{"formula": "Ag4PaF10", "sg": "I4/m", "xc": "r²SCAN", "Drude plasma frequency [eV]": 0.38, "Fermi velocity vF (rms) [×10⁵ m/s]": 0.27, "figure of merit ρ0λ [×10⁻¹⁶ Ω m²]": 102, "lowest plasma frequency ωp [eV]": 0.35, "maximum plasma energy ħω_p [eV]": 0.42, "product of resistivity and electron mean free path along the most favourable axis [×10⁻¹⁶ Ω m²]": 82.1}
{"formula": "iron cobalt germanide Fe3Co4Ge", "sg": "No. 123", "xc": "r²SCAN", "Drude plasma frequency [eV]": 5.48, "Fermi velocity vF (rms) [×10⁵ m/s]": 7.60, "figure of merit ρ0λ [×10⁻¹⁶ Ω m²]": 13.9, "lowest plasma frequency ωp [eV]": 5.45, "maximum plasma energy ħω_p [eV]": 5.49, "product of resistivity and electron mean free path along the most favourable axis [×10⁻¹⁶ Ω m²]": 13.9}
{"formula": "WRh3Ir2", "sg": "Pmmn", "xc": "r²SCAN", "Drude plasma frequency [eV]": 3.90, "Fermi velocity vF (rms) [×10⁵ m/s]": 2.91, "figure of merit ρ0λ [×10⁻¹⁶ Ω m²]": 10.3, "lowest plasma frequency ωp [eV]": 3.16, "maximum plasma energy ħω_p [eV]": 4.92, "product of resistivity and electron mean free path along the most favourable axis [×10⁻¹⁶ Ω m²]": 6.68}
{"formula": "CeCuCd intermetallic", "sg": "No. 189", "xc": "r²SCAN", "Drude plasma frequency [eV]": 3.33, "Fermi velocity vF (rms) [×10⁵ m/s]": 3.25, "figure of merit ρ0λ [×10⁻¹⁶ Ω m²]": 16.1, "lowest plasma frequency ωp [eV]": 2.94, "maximum plasma energy ħω_p [eV]": 3.98, "product of resistivity and electron mean free path along the most favourable axis [×10⁻¹⁶ Ω m²]": 10.9}
{"formula": "MnNiZn2", "sg": "I4/mmm", "xc": "r²SCAN", "Drude plasma frequency [eV]": 6.18, "Fermi velocity vF (rms) [×10⁵ m/s]": 6.32, "figure of merit ρ0λ [×10⁻¹⁶ Ω m²]": 10.1, "lowest plasma frequency ωp [eV]": 5.74, "maximum plasma energy ħω_p [eV]": 6.98, "product of resistivity and electron mean free path along the most favourable axis [×10⁻¹⁶ Ω m²]": 9.06}
{"formula": "Ca3MnN4", "sg": "Pnma", "xc": "r²SCAN", "Drude plasma frequency [eV]": 0.79, "Fermi velocity vF (rms) [×10⁵ m/s]": 1.13, "figure of merit ρ0λ [×10⁻¹⁶ Ω m²]": 97.4, "lowest plasma frequency ωp [eV]": 0.73, "maximum plasma energy ħω_p [eV]": 0.85, "product of resistivity and electron mean free path along the most favourable axis [×10⁻¹⁶ Ω m²]": 92.6}
{"formula": "SrCaPd2Ga2 intermetallic", "sg": "No. 164", "xc": "r²SCAN", "Drude plasma frequency [eV]": 5.33, "Fermi velocity vF (rms) [×10⁵ m/s]": 6.35, "figure of merit ρ0λ [×10⁻¹⁶ Ω m²]": 12.3, "lowest plasma frequency ωp [eV]": 3.26, "maximum plasma energy ħω_p [eV]": 6.11, "product of resistivity and electron mean free path along the most favourable axis [×10⁻¹⁶ Ω m²]": 9.69}
{"formula": "strontium magnesium platinum phosphide Sr2MgPt7P3", "sg": "No. 119", "xc": "r²SCAN", "Drude plasma frequency [eV]": 2.40, "Fermi velocity vF (rms) [×10⁵ m/s]": 3.01, "figure of merit ρ0λ [×10⁻¹⁶ Ω m²]": 30.1, "lowest plasma frequency ωp [eV]": 1.23, "maximum plasma energy ħω_p [eV]": 2.81, "product of resistivity and electron mean free path along the most favourable axis [×10⁻¹⁶ Ω m²]": 22.2}